## bare cobalt(0001), reaction MoCl5 → MoCl4* + Cl* at a full inhibitor layer of acetic acid (bound by AcOH → C2H3O2* + ½ H2; 6.8 per nm²), 1.47 nm² supercell, gas pressure 10 Pa
transition-state theory on r2SCAN+rVV10 results
remark: not checked against measurements; a product has no bond to the surface, and might desorb; each molecule is taken to wait as the bound ion; from a constrained structure, not a true saddle; the inhibitors move aside, over an unknown barrier; with estimated vibrations
log10 of the reverse rate constant in s⁻¹ (400 °C): 5.0